Simulation summary

[HSE06 hybrid DFT] Lu2AsBi (P4/nmm): lowest zone-center optical phonon frequency (negative if imaginary) = -32.26 cm^-1
[DFT (PBEsol)] Cu3LuO12V4 (Im-3, cubic): DOS within ~0.4 eV of E_F = 0.386 states/eV per atom, near-E_F spin polarization = 15.87 %, maximum spin magnetic moment on a single atom = 0.196 μB
[r²SCAN+D3(BJ)-ATM] In3O2Y6 (I4/mmm, tetragonal): E_form = -1.52 eV per atom
[r²SCAN+rVV10] HfSnPt2Se8 (P2/m), +0.75% biaxial strain in the (001) plane: E(ε) − E(0) = 1.095 meV/atom, average in-plane stress (tensile positive) = 1.016 GPa
[OFR2] FeGaIn (Pmmm, orthorhombic), antiferromagnetic order between adjacent (010) planes: magnetization M = 0.00 Bohr magnetons per atom
[rev-vdW-DF2] WSn2S5Se (Cm): E_form = -0.47 eV per atom
[r²SCAN+SOC] PdSc5Sn4 (P4/mmm, tetragonal) (remark: doubtful: it includes the strain energy of another functional's geometry): E_form = -0.64 eV per atom
[OFR2] CrN2Ti (Cm, monoclinic): DOS within ~0.4 eV of E_F = 0.374 states/eV per atom, maximum spin magnetic moment on a single atom = 2.168 μB
[DFT (PBEsol)] F3InNb (Pm-3m, cubic): E_form = -1.66 eV per atom
[PET-OMat-S (machine-learned potential)] Al2Ni3PdSc2 (P3m1, trigonal): Hill shear modulus = 46.91 GPa, isotropic Young's modulus in the Voigt–Reuss–Hill (VRH) scheme = 124.2 GPa, C11 = 193.0 GPa, C12 = 96.93 GPa, C13 = 78.78 GPa, C33 = 169.7 GPa
[r2SCAN meta-GGA] Ta2Ti2W3 (R-3m, rhombohedral): calculated band gap = 0.00 eV
[HSE06 hybrid DFT] MgS4Ta2 (Imm2, orthorhombic): E_form = -1.30 eV per atom
[HSE06 hybrid DFT] Lu4O12RhSc2 (P1, triclinic) (remark: doubtful: it includes the strain energy of another functional's geometry): E_form = -2.96 eV per atom
[r2SCAN meta-GGA] Al5Ag (Pmma): volume = 16.4 Å³/atom
[Stillinger-Weber (force field)] Cd2Hg2STe3 (P1, triclinic): volume = 31.4 Å³/atom
[BEEF-vdW] HfRh3Zr2 (Immm, orthorhombic) (remark: doubtful: it includes the strain energy of another functional's geometry): E_form = -0.84 eV per atom